Compound & Symmetry & Case & Theory & Remark & Result \\
\hline
the gas-phase reaction Zn(thd)2 → Zn(thd) + thd & - & thd: 2,2,6,6-tetramethyl-3,5-heptanedionato & a collision-limit estimate on ωB97M-V//PBE0-D3(BJ) & not checked against measurements & log10 k∞ (s⁻¹), upper bound, 200 °C -24.8; log10 k∞ (s⁻¹), upper bound, 300 °C -16.6; log10 k∞ (s⁻¹), upper bound, 400 °C -10.8 \\
TiN(111), with a full layer of O in the places of the next N, after adsorbing 19.4 F per nm² & - & removal of one surface atom as TiF4(g), 0.93 nm² cell & rev-vdW-DF2//r²SCAN+rVV10 & not checked against measurements; a rebuilt layer, which a real surface needn't reach; an upper bound & energy cost of removal at the easiest site found, with any ligands abstracted from the surface 1.08 eV \\
Re at a Σ3(110) twist GB in bcc Mo & - & substituting on the most compressed Mo site, one solute atom per 0.84 nm² & r2SCAN & this method missed its lab check & segregation energy ΔE_seg from a bulk Mo substitutional site (negative if bound) -0.06 eV \\
Cl-for-Si substitution at the Ru(0001)/Si-terminated CoSi2(111) CSL interface & - & one solute atom per 0.86 nm², matched at 7:13 surface cells, rotated by 5.2°, Ru strained by 2% and 2% & PBEsol & the same calculation in r2SCAN missed its lab check; an idealized interface, with no sites tried inside the Ru; the conductor would break within itself first & Rice-Wang strengthening energy per solute atom (positive = strengthening, negative = embrittling), solute remaining on the Ru surface -3.17 eV \\
gaseous RuHCl3 & - & - & r²SCAN-D4//ωB97X-D3(BJ) & a ground state's spin is unsure & singlet–triplet energy difference (triplet minus singlet) -6.3 kJ/mol \\
amorphous SiO2 with an OH coverage of 4.1 nm⁻² & - & etch step (*O)3Si(OH) + COF2(g) → (*O)3SiF + COF(OH)(g) (COF2 replacing OH), at a site where one Si atom starts bonded to O at 1.59, O at 1.61, O at 1.64, O at 1.65 Å, 1.45 nm² cell & RPBE//r²SCAN+rVV10 & not checked against measurements; one patch of a glass that a learned potential made; one site of one small amorphous model; the surface is metastable, as it has a lower form & adsorption energy of the unreacted molecule (negative = exothermic) -0.04 eV; reaction energy at infinite separation of both reactants and products -0.73 eV; reaction energy from the separated reactants to the adsorbed products, before desorption -0.73 eV; desorption energy (E_des) of the gas-phase product 0.00 eV \\
interstitial N at the RuAl(110)/Ti(0001) coincidence interface & - & one solute atom per 1.26 nm², matched at 10:18 surface cells, rotated by 5.3°, Ti strained by -2.2% and -4.2% & r2SCAN & this method missed its lab check; an idealized interface, with no sites tried inside the Ti; the conductor would break within itself first & Rice-Wang strengthening energy per solute atom (positive = strengthening, negative = embrittling), solute remaining on the Ti surface -0.87 eV; change in work of separation per unit area (solute on the Ti fracture surface) -0.11 J m⁻² \\
Co & Fm-3m & free-standing 0.73 nm thick (110) film, 6 atomic layers, 300 K, current along [001] & r²SCAN on rescaled PBEsol geometries & not checked against measurements & ballistic electrical conductance per unit width with a rigid -0.2 eV shift of the Fermi level 10.3 G₀/nm; ballistic electrical conductance per unit width with a rigid -0.1 eV shift of the Fermi level 10.2 G₀/nm; ballistic electrical conductance per unit width with a rigid +0.1 eV shift of the Fermi level 12.0 G₀/nm; ballistic electrical conductance per unit width with a rigid +0.2 eV shift of the Fermi level 12.4 G₀/nm \\
bare RuAl(110) & - & surface Al atom (bonded to 6 Ru and 3 Al, and to 2 C and Co of the adsorbate; 0.2 Å below the adsorbate-free surface's top heavy atom) beside intact adsorbed dicobalt hexacarbonyl tert-butylacetylene, coverage 1.00 per nm² & r²SCAN on r²SCAN+rVV10 geometries & at best metastable, as a reacted form is lower & ground-state Bader charge of Al 2.08 e; Q_Bader of Al (final state, incl. core-hole charge) 0.82 e \\
β-Si3N4(0001) (NH2: 6.0 nm⁻², NH: 6.0 nm⁻²) & - & etch step (*N)2(*NH)Si(OH) + H2O(g) → (*N)2Si(OH)2···*NH2 (H2O adding across the Si-N back bond (to *NH), with a neighbouring group of the surface as the proton's relay), 1.50 nm² cell & HSE06-D3(BJ)//r²SCAN+rVV10 & r2SCAN+rVV10 missed its lab check on barriers & ΔE‡ relative to the adsorbed reactants 2.13 eV; TS energy relative to isolated reactants 1.60 eV; reverse barrier height 0.52 eV \\
InGaZnO4 (R3m) with Si on 6.25% of the In sites (7.7×10²⁰ cm⁻³) & - & crystal with Ga and Zn in separate layers, periodic array of neutral dopants, at the undoped r2SCAN lattice & r2SCAN & not checked against measurements & mean normal strain (εxx + εyy + εzz)/3 on freeing the cell -0.259 %; strain along the c axis if the cell were allowed to relax 0.044 %; relative change in lattice parameter perpendicular to c at zero stress -0.410 %; linear lattice strain per unit dopant concentration -3.37 Å³; theoretical strain-induced band-gap shift (dopant lattice strain only) 0.022 eV \\
Al(CH3)3/Cu(111) & - & - & detailed balance with unit sticking on r²SCAN+rVV10//rev-vdW-DF2 & the same calculation in rev-vdW-DF2 missed its lab check on binding energies & common logarithm of the desorption rate coefficient k_des in s⁻¹ at 200 °C 5.1; common logarithm of the desorption rate coefficient k_des in s⁻¹ at 300 °C 7.1; common logarithm of the desorption rate coefficient k_des in s⁻¹ at 400 °C 8.4 \\
aqueous [Zn(CH2N5)2(H2O)4] & - & octahedral, singlet, ligand bound by 2 ring N; ligand, in any protonation state: 5-aminotetrazolate & ωB97M-V/SMD//B3LYP-D4 with no outer waters & - & Zn partial atomic charge (IAO) 1.54 e; mean intrinsic atomic orbital charge per 5-aminotetrazolate ligand -0.81 e; mean IAO partial charge on the H₂O ligands 0.02 e; IAO partial charge of the most positively charged hydrogen atom 0.427 e \\
NO on the fully Si–H terminated Si(111) surface & - & coverage 0.87 per nm², intact & r²SCAN+rVV10 & not checked against measurements; at best metastable, as a reacted form is lower in r2SCAN+rVV10 & adsorption energy, defined as E(adsorbate/surface) − E(surface) − E(free adsorbate) -0.09 eV \\
InGaZnO4 in a low-density amorphous state at 4.75 g/cm³ & - & O atom (bonded to 2 Ga and 1 Zn; 2.87 Å from the defect) at an O vacancy holding one H (charge -1; as H on metal; the missing O was bonded to 2 In and 1 Ga; nearest metals Ga at 1.6 Å, In at 2.3 Å, Ga at 3.3 Å, In at 3.6 Å and In at 3.7 Å) & LAK on r²SCAN geometries & such values missed their lab check; a learned potential made the glass; metals trap two of the electrons, and in HSE06 such forms are almost never as stable as charge +1 & oxygen-17 quadrupolar coupling C_Q 4.80 MHz \\
monoclinic HfO2 & P21/c & Mg on Hf's site next to N on O's site, charge +2, at a 3-fold site of O, C1 symmetry, atom: the defect's N, with 2 O, 1 Mg and 1 Hf as neighbours & r2SCAN & - & Einstein frequency along the stiffest axis (all other atoms fixed) 910 cm^-1; Einstein wavenumber along the intermediate principal axis (all other atoms fixed) 698 cm^-1; Einstein wavenumber along the softest principal axis (all other atoms fixed) 366 cm^-1 \\
W(001)/o-Hf0.5Zr0.5O2/W(001) heterostructure with excess O at an areal density of 6.0 nm⁻² & - & O atom (bonded to 2 Hf at 2.02 to 2.17 Å and 1 W at 2.07 Å; 2.5 Å from the defect's centre; 1.9 Å into the orthorhombic Hf0.5Zr0.5O2 from the electrode's outer plane that the polarization points away from) at interstitial O (in the electrode's outer plane that the polarization points away from) in a stack & LAK ΔSCF on r²SCAN geometries & atoms' shifts narrowly missed their lab check; one small model of the interface; the stack has a lower, rebuilt form; the oxide's binding energies are probably too high & O 1s XPS peak position in binding energy (EF = 0, calibrated to one measured peak) 529.91 eV \\
amorphous In-Ga-Zn oxide (In:Ga:Zn = 1:4:1) & - & O atom (bonded to 1 In, 1 Ga and 1 Zn at 1.80 to 2.20 Å), defect-free, quenched sample 2 & r²SCAN with semicore states & such values missed their lab check; a learned potential made the glass & oxygen-17 quadrupolar coupling C_Q 5.31 MHz \\
4H-SiC & - & H_i-O_i associate, 4H polytype, charge +1, on the C site with 4 Si at 1.88 to 1.90 Å, atom: C with 1 H at 1.09 Å, 1 O at 1.42 Å and 2 Si at 1.83 to 1.84 Å, 1.1 Å from the defect & r²SCAN ΔSCF & such values missed their lab check; it made C-H's shift too negative & carbon 1s core-electron binding energy minus its value at the same site in the defect-free lattice 2.41 eV; C 1s BE shift referenced to the mean over C sites in the pristine host 2.39 eV \\
reaction TaCl3(NH2)(g) + e⁻ → TaCl2(NH2)(g) + Cl⁻(g) & - & - & CCSD(T)//ωB97X-D3(BJ) & not checked against measurements; a ground state's spin is unsure & 0 K thermochemical limit for the reaction 0.88 eV \\
intermediate that forms as HF cleaves the Ge–S bond of an aqueous GeH2(OH)-SGeH3 cluster representing GeS2 & - & 3 further explicit waters, etchant at 1 mol/L, associative path; at this point: adduct & ωB97M-V/SMD//B3LYP-D4 & - & Wiberg bond index of the Ge–S bond to the leaving group 0.70; IAO net charge q(Ge) of the central atom 0.99 e; IAO charge q(S) of the leaving atom -0.61 e; Wiberg bond order of the new Ge–F bond 0.33 \\
ScGe & Cmcm & - & PBEsol & not checked against measurements & a-axis ρ₀λ figure of merit in the constant-mean-free-path approximation 48.5 ×10⁻¹⁶ Ω m²; ρ₀λ product along b (constant mean free path approximation) 28.3 ×10⁻¹⁶ Ω m²; ρ₀λ product along c (constant mean free path approximation) 7.24 ×10⁻¹⁶ Ω m²; (ρ₀λ)_avg, average over transport directions, constant mean free path 15.5 ×10⁻¹⁶ Ω m² \\
non-crystalline In-Ga oxide of metal composition In:Ga = 1:1 & - & In atom (bonded to 6 O; 3.16 Å from the defect) at interstitial H (charge +1; as a hydroxyl; nearest metals Ga at 2.4 Å, In at 2.6 Å, Ga at 2.9 Å, In at 3.0 Å and In at 3.2 Å) & r2SCAN & such values missed their lab check, which had only other elements; a learned potential made the glass; the sign means little, as η is near 1 & ¹¹⁵In quadrupolar coupling constant C_Q 197 MHz; quadrupolar asymmetry parameter ηQ 0.90 \\
reaction [Sn(OH)4(H2O)2] + C5H8O2 ⇌ [Sn(C5H7O2)(OH)3(H2O)] + 2 H2O in aqueous solution & - & ligand, in any protonation state: acetylacetonate & r²SCAN-D4/SMD//B3LYP-D4 with no outer waters & not checked against measurements, and ωB97M-V/SMD's mean absolute error on binding constants is 8.1 log units & logarithm of the equilibrium constant (log_10 K) at 25 °C 7.3 \\
tetragonal WSi2 & I4/mmm & - & PBEsol & not checked against measurements & electron-phonon coupling constant λ 0.0923; transport electron-phonon coupling constant λtr along a 0.0888; transport electron-phonon coupling constant λtr along c 0.0783; logarithmic average phonon frequency ω_log 24.9 meV \\
gas-phase ligand exchange Mo(CH2CHCH2)Cp(CO)2 + AlCl3 → Mo(CH2CHCH2)Cl(CO)2 + AlCpCl2 & - & - & PW6B95-D3(BJ)//ωB97X-D3(BJ) & not checked against measurements & relative enthalpy ΔH of the singlet TS in step 1 of 2 at 298 K (separated reactants as zero) 22.7 kJ/mol \\
amorphous multicomponent oxide with In, Ga and Zn cations in a mole ratio of 1:3:2 & - & In atom (neighbours O at 2.07, 2.07, 2.12, 2.18 and 2.21 Å; nearest metal Zn at 3.03 Å; 4.06 Å from the defect) at an O vacancy (charge +1; the missing O was bonded to 2 In, 1 Ga and 1 Zn; nearest metals In at 1.7 Å, Ga at 1.8 Å, Zn at 2.6 Å, In at 2.6 Å and Ga at 3.7 Å) & HSE06 on r²SCAN geometries & a learned potential made the glass; this form is never the stable one in HSE06 & s-channel spin population in the atom's projector augmented-wave sphere -0.001 electrons; p component of the local spin magnetization in the PAW sphere -0.001 electrons; nd↑ − nd↓ in the atom's PAW sphere 0.001 electrons \\
alpha-GaN & - & Va_Ga-Va_N associate, charge +2, spin 1, about Cs symmetry, nucleus: N with 3 Ga at 1.92 to 1.93 Å, with the most spin, mean of 2 alike & r²SCAN on HSE06 geometries & - & ¹⁴N NQCC 3.65 MHz; spin density integrated over the atom's Voronoi cell 0.772 electrons \\
bare cubic TaN(100), distorted & - & F atom (in C4F6; bonded to C; F-C 1.34 Å; one of 2 alike) of reacted octafluorocyclobutane (split into C4F6 (on Ta) and 2 × F (on Ta)), coverage 0.65 per nm² & r²SCAN+rVV10 & the thin slab distorts; the surface is metastable, as it has a lower form; other products may be lower & height relative to the topmost heavy atom of the surface before adsorption 3.7 Å \\
V2B3 & Cmcm & - & rev-vdW-DF2 & - & nearest-neighbor B-B distance 1.720 Å; closest B-V contact 2.206 Å; nearest-neighbor V-V distance 2.685 Å \\
reaction Ir(CH2CHCH2)3(g) + 3/2 chd(g) → Ir(s) + 3/2 C6H6(g) + 3 CH3CHCH2(g) & - & chd: 1,3-cyclohexadiene & RPBE//rev-vdW-DF2 & this method missed its lab check, putting depositions too far uphill & reaction energy (electronic) -3.04 eV; free energy of reaction, ΔGr, at 200 °C and a partial pressure of 1 bar for each gas -4.83 eV; free energy of reaction, ΔGr, at 300 °C and a partial pressure of 1 bar for each gas -5.18 eV; free energy of reaction, ΔGr, at 400 °C and a partial pressure of 1 bar for each gas -5.53 eV \\
layered hexagonal (held flat) ZnO with Sr on 4.17% of the cation sites & - & stress-free, one quasi-random Zn46Sr2O48 cell & HSE06 on r²SCAN+rVV10 geometries & not checked against measurements & VBO vs. wurtzite phase, anion-site alignment -0.09 eV; CBM offset from the wurtzite phase with alignment at the anions 0.03 eV \\